Computed values

Fe_Al substitutional defect at the 180° DW on (213̄0) in wz-AlN, an IDB* with a kink every 2½ cells, whose step moves those kinks, charge 0, one defect per 82 Å² of wall / r²SCAN on r²SCAN+rVV10 geometries (remark: not checked against measurements) / migration barrier for the domain-wall step through the defect, easier direction: 0.948 eV / energy barrier for the domain wall to step through the defect in the harder direction: 0.950 eV / maximum cumulative energy rise as the domain wall passes the defect, easier direction: 1.107 eV / highest overall energy barrier for domain-wall motion past the defect in the harder direction: 1.120 eV / clean-wall barrier for an equal wall area: 1.027 eV
missing N atom at the 180° domain boundary on (213̄0) in wurtzite-phase GaN, an IDB* with a kink every 2½ cells, whose step moves those kinks, charge +3, one defect per 87 Å² of wall / PBEsol on r²SCAN+rVV10 geometries (remark: not checked against measurements; one structure has almost no gap; uncorrected for its images' field, which can attract the wall) / migration barrier for the domain-wall step through the defect, easier direction: 0.409 eV / energy barrier for the domain wall to step through the defect in the harder direction: 0.420 eV / maximum cumulative energy rise as the domain wall passes the defect, easier direction: 1.526 eV / highest overall energy barrier for domain-wall motion past the defect in the harder direction: 1.526 eV
La substituting for Hf at the 180° domain wall on (100) in ferroelectric orthorhombic (Pca2_1) Hf₀.₅Zr₀.₅O₂, with the tetragonal pattern kept and the polar layers in register, cations ordered in planes that alternate along c, charge -1, defect at (0, 0, 0) of the non-polar parent's cell, one defect per 51 Å² of wall, wall moving with oxygen staying in its cation tetrahedron / r²SCAN on r²SCAN+rVV10 geometries (remark: not checked against measurements; the fixed cell favours places midway through a step; depends on the cell's width; uncorrected for its images' field, which can attract the wall) / migration barrier for the domain-wall step through the defect, easier direction: 0.000 eV / energy barrier for the domain wall to step through the defect in the harder direction: 0.000 eV / maximum cumulative energy rise as the domain wall passes the defect, easier direction: 0.394 eV / highest overall energy barrier for domain-wall motion past the defect in the harder direction: 0.395 eV
Ta_Al substitutional defect at the 180° DW on (101̄0) in wz-AlN, the zigzag inversion boundary IDB*, charge +2, one defect per 93 Å² of wall, wall moving held flat / LDA on r²SCAN+rVV10 geometries (remark: not checked against measurements; uncorrected for its images' field, which can attract the wall) / migration barrier for the domain-wall step through the defect, easier direction: 2.475 eV / energy barrier for the domain wall to step through the defect in the harder direction: 2.642 eV / maximum cumulative energy rise as the domain wall passes the defect, easier direction: 3.092 eV / highest overall energy barrier for domain-wall motion past the defect in the harder direction: 3.183 eV
Zr_Ti at the 180° (100) domain wall in tetragonal BaTiO₃, with a and b clamped to SrTiO3, charge 0, defect at (0.5, 0.5, 0.5) of the non-polar parent's cell, one defect per 65 Å² of wall, wall moving held flat / HSE06 on r²SCAN+rVV10 geometries (remark: not checked against measurements; may not be converged with the cell's length) / migration barrier for the domain-wall step through the defect, easier direction: 0.230 eV / energy barrier for the domain wall to step through the defect in the harder direction: 0.230 eV / maximum cumulative energy rise as the domain wall passes the defect, easier direction: 0.441 eV / highest overall energy barrier for domain-wall motion past the defect in the harder direction: 0.441 eV / clean-wall barrier for an equal wall area: 0.413 eV
La_Ga substitutional defect at the 180° DW on (213̄0) in wz-GaN, an IDB* with a kink every 2½ cells, whose step moves those kinks, charge 0, one defect per 87 Å² of wall / PBEsol on r²SCAN+rVV10 geometries (remark: not checked against measurements) / migration barrier for the domain-wall step through the defect, easier direction: 0.770 eV / energy barrier for the domain wall to step through the defect in the harder direction: 0.793 eV / maximum cumulative energy rise as the domain wall passes the defect, easier direction: 1.278 eV / highest overall energy barrier for domain-wall motion past the defect in the harder direction: 1.388 eV / clean-wall barrier for an equal wall area: 1.095 eV
Lu_Al substitutional defect at the 180° DW on (213̄0) in wz-AlN, an IDB* with a kink every 2½ cells, whose step moves those kinks, charge 0, one defect per 82 Å² of wall / PBEsol on r²SCAN+rVV10 geometries (remark: not checked against measurements) / migration barrier for the domain-wall step through the defect, easier direction: 0.750 eV / energy barrier for the domain wall to step through the defect in the harder direction: 0.772 eV / maximum cumulative energy rise as the domain wall passes the defect, easier direction: 1.038 eV / highest overall energy barrier for domain-wall motion past the defect in the harder direction: 1.064 eV / clean-wall barrier for an equal wall area: 0.940 eV
Al_Hf–V_O complex at the 180° (010) domain wall in orthorhombic Pca2_1 Hf₀.₅Zr₀.₅O₂, with the tetragonal pattern reversed and the polar layers in register, which is locally Pbca, cations ordered in planes that alternate along c, charge +1, defect at (0, 0, 0) and (0.25, -0.25, 0.25) of the non-polar parent's cell, 3-fold O site, one defect per 53 Å² of wall, wall moving with oxygen crossing the cation plane / HSE06 on r²SCAN+rVV10 geometries (remark: not checked against measurements; a lower path may be missing; uncorrected for its images' field, which can attract the wall) / migration barrier for the domain-wall step through the defect, easier direction: 0.874 eV / energy barrier for the domain wall to step through the defect in the harder direction: 1.031 eV / maximum cumulative energy rise as the domain wall passes the defect, easier direction: 1.136 eV / highest overall energy barrier for domain-wall motion past the defect in the harder direction: 1.136 eV
Zr_Ga substitutional defect at the 180° DW on (101̄0) in wz-GaN, the zigzag inversion boundary IDB*, charge +1, one defect per 99 Å² of wall, wall moving held flat / PBEsol on r²SCAN+rVV10 geometries (remark: not checked against measurements; uncorrected for its images' field, which can attract the wall) / migration barrier for the domain-wall step through the defect, easier direction: 2.849 eV / energy barrier for the domain wall to step through the defect in the harder direction: 2.852 eV / maximum cumulative energy rise as the domain wall passes the defect, easier direction: 3.384 eV / highest overall energy barrier for domain-wall motion past the defect in the harder direction: 3.421 eV
In_Ga substitutional defect at the 180° DW on (213̄0) in wz-GaN, an IDB* with a kink every 2½ cells, whose step moves those kinks, charge 0, one defect per 87 Å² of wall / r²SCAN on r²SCAN+rVV10 geometries (remark: not checked against measurements) / migration barrier for the domain-wall step through the defect, easier direction: 1.075 eV / energy barrier for the domain wall to step through the defect in the harder direction: 1.081 eV / maximum cumulative energy rise as the domain wall passes the defect, easier direction: 1.286 eV / highest overall energy barrier for domain-wall motion past the defect in the harder direction: 1.295 eV / clean-wall barrier for an equal wall area: 1.135 eV
F substituting for O at the 180° domain wall on (100) in ferroelectric orthorhombic (Pca2_1) Hf₀.₅Zr₀.₅O₂, with the tetragonal pattern reversed and the polar layers in register, cations ordered in planes that alternate along c, charge +1, defect at (0.25, 0.75, 0.25) of the non-polar parent's cell, 3-fold O site, one defect per 51 Å² of wall, wall moving with oxygen crossing the cation plane / r²SCAN+rVV10 (remark: not checked against measurements; uncorrected for its images' field, which can attract the wall) / migration barrier for the domain-wall step through the defect, easier direction: 0.004 eV / energy barrier for the domain wall to step through the defect in the harder direction: 0.292 eV / maximum cumulative energy rise as the domain wall passes the defect, easier direction: 0.409 eV / highest overall energy barrier for domain-wall motion past the defect in the harder direction: 0.426 eV
Be_Al substitutional defect at the 180° DW on (213̄0) in wz-AlN, an IDB* with a kink every 2½ cells, whose step moves those kinks, charge -1, one defect per 82 Å² of wall / r²SCAN+rVV10 (remark: not checked against measurements; uncorrected for its images' field, which can attract the wall) / migration barrier for the domain-wall step through the defect, easier direction: 0.910 eV / energy barrier for the domain wall to step through the defect in the harder direction: 0.911 eV / maximum cumulative energy rise as the domain wall passes the defect, easier direction: 1.180 eV / highest overall energy barrier for domain-wall motion past the defect in the harder direction: 1.203 eV
In_Li point defect in R3c LiNbO₃, located at the 180° domain wall with wall plane (112̄0), the Y wall, charge +2, defect at (0.25, 0.25, 0.25) of the non-polar parent's rhombohedral cell, one defect per 82 Å² of wall / LDA on r²SCAN+rVV10 geometries (remark: not checked against measurements; uncorrected for its images' field, which can attract the wall) / migration barrier for the domain-wall step through the defect, easier direction: 0.338 eV / energy barrier for the domain wall to step through the defect in the harder direction: 0.347 eV / maximum cumulative energy rise as the domain wall passes the defect, easier direction: 0.445 eV / highest overall energy barrier for domain-wall motion past the defect in the harder direction: 0.456 eV
Be_Ga substitutional defect at the 180° DW on (101̄0) in wz-GaN, the zigzag inversion boundary IDB*, charge -1, one defect per 99 Å² of wall, wall moving held flat / r²SCAN+rVV10 (remark: not checked against measurements; uncorrected for its images' field, which can attract the wall) / migration barrier for the domain-wall step through the defect, easier direction: 3.249 eV / energy barrier for the domain wall to step through the defect in the harder direction: 3.382 eV / maximum cumulative energy rise as the domain wall passes the defect, easier direction: 3.585 eV / highest overall energy barrier for domain-wall motion past the defect in the harder direction: 3.586 eV
B_Al substitutional defect at the 180° DW on (213̄0) in wz-AlN, an IDB* with a kink every 2½ cells, whose step moves those kinks, charge 0, one defect per 82 Å² of wall / LDA on r²SCAN+rVV10 geometries (remark: not checked against measurements) / migration barrier for the domain-wall step through the defect, easier direction: 0.768 eV / energy barrier for the domain wall to step through the defect in the harder direction: 0.773 eV / maximum cumulative energy rise as the domain wall passes the defect, easier direction: 1.173 eV / highest overall energy barrier for domain-wall motion past the defect in the harder direction: 1.174 eV / clean-wall barrier for an equal wall area: 0.976 eV
C_N substitutional defect at the 180° DW on (213̄0) in wz-AlN, an IDB* with a kink every 2½ cells, whose step moves those kinks, at +2% biaxial strain across the polar axis, charge -1, one defect per 82 Å² of wall / PBEsol on r²SCAN+rVV10 geometries (remark: not checked against measurements; uncorrected for its images' field, which can attract the wall) / migration barrier for the domain-wall step through the defect, easier direction: 0.597 eV / energy barrier for the domain wall to step through the defect in the harder direction: 0.599 eV / maximum cumulative energy rise as the domain wall passes the defect, easier direction: 0.777 eV / highest overall energy barrier for domain-wall motion past the defect in the harder direction: 0.787 eV
Al replacing a host Hf atom at the head-to-tail 90° domain wall lying in the (011) plane of orthorhombic HfO₂ (Pca2_1, No. 29), a twin that exchanges b and c, by the operation (a,c,b), charge -1, defect at (0, 0, 0) of the non-polar parent's cell, one defect per 74 Å² of wall, wall moving with oxygen staying in its cation tetrahedron / r²SCAN+rVV10 (remark: not checked against measurements; the periodic cell distorts the wall's potential step; the wall slides freely from some places; uncorrected for its images' field, which can attract the wall) / migration barrier for the domain-wall step through the defect, easier direction: 0.001 eV / energy barrier for the domain wall to step through the defect in the harder direction: 0.259 eV / maximum cumulative energy rise as the domain wall passes the defect, easier direction: 0.395 eV / highest overall energy barrier for domain-wall motion past the defect in the harder direction: 0.432 eV
proton sitting on O at the 180° domain wall parallel to (010) in the polar orthorhombic Pca2₁ phase of HfO₂, with the tetragonal pattern reversed and the polar layers in register, which is locally Pbca, charge +1, defect at (0.25, 0.75, 0.25) of the non-polar parent's cell, 3-fold O site, one defect per 53 Å² of wall, wall moving with oxygen staying in its cation tetrahedron / LDA on r²SCAN+rVV10 geometries (remark: not checked against measurements; a lower path may be missing; uncorrected for its images' field, which can attract the wall) / migration barrier for the domain-wall step through the defect, easier direction: 2.358 eV / energy barrier for the domain wall to step through the defect in the harder direction: 2.394 eV / maximum cumulative energy rise as the domain wall passes the defect, easier direction: 2.382 eV / highest overall energy barrier for domain-wall motion past the defect in the harder direction: 2.394 eV
Ca_Ga substitutional defect at the 180° DW on (101̄0) in wz-GaN, the zigzag inversion boundary IDB*, charge -1, one defect per 99 Å² of wall, wall moving held flat / r²SCAN on r²SCAN+rVV10 geometries (remark: not checked against measurements; uncorrected for its images' field, which can attract the wall) / migration barrier for the domain-wall step through the defect, easier direction: 3.387 eV / energy barrier for the domain wall to step through the defect in the harder direction: 3.765 eV / maximum cumulative energy rise as the domain wall passes the defect, easier direction: 3.706 eV / highest overall energy barrier for domain-wall motion past the defect in the harder direction: 3.765 eV
Ta substituting for Hf at the 180° domain wall on (100) in ferroelectric orthorhombic (Pca2_1) HfO₂, with the tetragonal pattern kept and the polar layers in register, charge +1, defect at (0, 0, 0) of the non-polar parent's cell, one defect per 51 Å² of wall, wall moving with oxygen staying in its cation tetrahedron / LDA on r²SCAN+rVV10 geometries (remark: not checked against measurements; the fixed cell favours places midway through a step; depends on the cell's width; uncorrected for its images' field, which can attract the wall) / migration barrier for the domain-wall step through the defect, easier direction: 0.510 eV / energy barrier for the domain wall to step through the defect in the harder direction: 0.511 eV / maximum cumulative energy rise as the domain wall passes the defect, easier direction: 0.510 eV / highest overall energy barrier for domain-wall motion past the defect in the harder direction: 0.511 eV
Hf_Al substitutional defect at the 180° DW on (213̄0) in wz-AlN, an IDB* with a kink every 2½ cells, whose step moves those kinks, at +2% biaxial strain across the polar axis, charge +1, one defect per 82 Å² of wall / r²SCAN+rVV10 (remark: not checked against measurements; uncorrected for its images' field, which can attract the wall) / migration barrier for the domain-wall step through the defect, easier direction: 0.583 eV / energy barrier for the domain wall to step through the defect in the harder direction: 0.590 eV / maximum cumulative energy rise as the domain wall passes the defect, easier direction: 0.948 eV / highest overall energy barrier for domain-wall motion past the defect in the harder direction: 0.955 eV
a vacancy of Pb at the 180° domain wall on (110) in tetragonal PbTiO3, with a and b clamped to SrTiO3, charge -2, defect at (0, 0, 0) of the non-polar parent's cell, one defect per 91 Å² of wall / LDA on r²SCAN+rVV10 geometries (remark: not checked against measurements; uncorrected for its images' field, which can attract the wall; may not be converged with the cell's length) / migration barrier for the domain-wall step through the defect, easier direction: 0.261 eV / energy barrier for the domain wall to step through the defect in the harder direction: 0.263 eV / maximum cumulative energy rise as the domain wall passes the defect, easier direction: 0.484 eV / highest overall energy barrier for domain-wall motion past the defect in the harder direction: 0.484 eV
Si_Zn substitutional defect at the 180° DW on (213̄0) in wz-ZnO, an IDB* with a kink every 2½ cells, whose step moves those kinks, charge +2, one defect per 89 Å² of wall / r²SCAN+rVV10 (remark: not checked against measurements; uncorrected for its images' field, which can attract the wall) / migration barrier for the domain-wall step through the defect, easier direction: 0.879 eV / energy barrier for the domain wall to step through the defect in the harder direction: 0.889 eV / maximum cumulative energy rise as the domain wall passes the defect, easier direction: 0.879 eV / highest overall energy barrier for domain-wall motion past the defect in the harder direction: 1.007 eV
N_O at the 180° (100) domain wall in tetragonal PbTiO₃, with a and b clamped to SrTiO3, charge -1, defect at (0.5, 0, 0.5) of the non-polar parent's cell, one defect per 65 Å² of wall, wall moving held flat / r²SCAN on r²SCAN+rVV10 geometries (remark: not checked against measurements; uncorrected for its images' field, which can attract the wall) / migration barrier for the domain-wall step through the defect, easier direction: 0.328 eV / energy barrier for the domain wall to step through the defect in the harder direction: 0.328 eV / maximum cumulative energy rise as the domain wall passes the defect, easier direction: 0.374 eV / highest overall energy barrier for domain-wall motion past the defect in the harder direction: 0.374 eV
Al_Ga substitutional defect at the 180° DW on (213̄0) in wz-GaN, an IDB* with a kink every 2½ cells, whose step moves those kinks, charge 0, one defect per 87 Å² of wall / r²SCAN+rVV10 (remark: not checked against measurements) / migration barrier for the domain-wall step through the defect, easier direction: 1.275 eV / energy barrier for the domain wall to step through the defect in the harder direction: 1.275 eV / maximum cumulative energy rise as the domain wall passes the defect, easier direction: 1.275 eV / highest overall energy barrier for domain-wall motion past the defect in the harder direction: 1.275 eV / clean-wall barrier for an equal wall area: 1.138 eV
Mg_Li point defect in R3c LiNbO₃, located at the 180° domain wall with wall plane (112̄0), the Y wall, charge +1, defect at (0.25, 0.25, 0.25) of the non-polar parent's rhombohedral cell, one defect per 82 Å² of wall / r²SCAN+rVV10 (remark: not checked against measurements; uncorrected for its images' field, which can attract the wall) / migration barrier for the domain-wall step through the defect, easier direction: 0.491 eV / energy barrier for the domain wall to step through the defect in the harder direction: 0.538 eV / maximum cumulative energy rise as the domain wall passes the defect, easier direction: 0.597 eV / highest overall energy barrier for domain-wall motion past the defect in the harder direction: 0.600 eV
Ta in place of Ti at the 180° domain wall on (100) in tetragonal PbTiO3, with a and b clamped to SrTiO3, charge +1, defect at (0.5, 0.5, 0.5) of the non-polar parent's cell, one defect per 65 Å² of wall, wall moving held flat / PBEsol on r²SCAN+rVV10 geometries (remark: not checked against measurements; uncorrected for its images' field, which can attract the wall) / migration barrier for the domain-wall step through the defect, easier direction: 0.268 eV / energy barrier for the domain wall to step through the defect in the harder direction: 0.269 eV / maximum cumulative energy rise as the domain wall passes the defect, easier direction: 0.356 eV / highest overall energy barrier for domain-wall motion past the defect in the harder direction: 0.357 eV
Sc in place of Al at the 180° domain wall on (10-10) in wurtzite AlN, the zigzag inversion boundary IDB*, charge 0, one defect per 185 Å² of wall, wall moving held flat / LDA on r²SCAN+rVV10 geometries (remark: not checked against measurements) / migration barrier for the domain-wall step through the defect, easier direction: 5.640 eV / energy barrier for the domain wall to step through the defect in the harder direction: 5.774 eV / maximum cumulative energy rise as the domain wall passes the defect, easier direction: 5.892 eV / highest overall energy barrier for domain-wall motion past the defect in the harder direction: 5.896 eV / clean-wall barrier for an equal wall area: 5.791 eV
Gd in place of Ga at the 180° domain wall on (10-10) in wurtzite GaN, the zigzag inversion boundary IDB*, charge 0, one defect per 99 Å² of wall, wall moving held flat / LDA on r²SCAN+rVV10 geometries (remark: not checked against measurements) / migration barrier for the domain-wall step through the defect, easier direction: 3.356 eV / energy barrier for the domain wall to step through the defect in the harder direction: 3.589 eV / maximum cumulative energy rise as the domain wall passes the defect, easier direction: 3.598 eV / highest overall energy barrier for domain-wall motion past the defect in the harder direction: 3.620 eV / clean-wall barrier for an equal wall area: 3.459 eV
Mg in place of Al at the 180° domain wall on (21-30) in wurtzite AlN, an IDB* with a kink every 2½ cells, whose step moves those kinks, at +4% biaxial strain across the polar axis, charge -1, one defect per 83 Å² of wall / PBEsol on r²SCAN+rVV10 geometries (remark: not checked against measurements; uncorrected for its images' field, which can attract the wall) / migration barrier for the domain-wall step through the defect, easier direction: 0.471 eV / energy barrier for the domain wall to step through the defect in the harder direction: 0.475 eV / maximum cumulative energy rise as the domain wall passes the defect, easier direction: 0.706 eV / highest overall energy barrier for domain-wall motion past the defect in the harder direction: 0.758 eV
Y_Ga substitutional defect at the 180° DW on (101̄0) in wz-GaN, the zigzag inversion boundary IDB*, charge 0, one defect per 99 Å² of wall, wall moving held flat / LDA on r²SCAN+rVV10 geometries (remark: not checked against measurements) / migration barrier for the domain-wall step through the defect, easier direction: 3.324 eV / energy barrier for the domain wall to step through the defect in the harder direction: 3.566 eV / maximum cumulative energy rise as the domain wall passes the defect, easier direction: 3.624 eV / highest overall energy barrier for domain-wall motion past the defect in the harder direction: 3.646 eV / clean-wall barrier for an equal wall area: 3.459 eV
Y_Zr–V_O complex at the 180° (010) domain wall in orthorhombic Pca2_1 ZrO₂, with the tetragonal pattern reversed and the polar layers in register, which is locally Pbca, charge +1, defect at (0, 0, 0) and (0.25, -0.25, -0.25) of the non-polar parent's cell, 3-fold O site, one defect per 54 Å² of wall, wall moving with oxygen crossing the cation plane / PBEsol on r²SCAN+rVV10 geometries (remark: not checked against measurements; the defect partly reverses its neighbours; the defect changes its form as the wall passes; a layer can be half reversed, so the wall's places are only nominal; a lower path may be missing; uncorrected for its images' field, which can attract the wall) / migration barrier for the domain-wall step through the defect, easier direction: 0.911 eV / energy barrier for the domain wall to step through the defect in the harder direction: 1.157 eV / maximum cumulative energy rise as the domain wall passes the defect, easier direction: 1.206 eV / highest overall energy barrier for domain-wall motion past the defect in the harder direction: 1.343 eV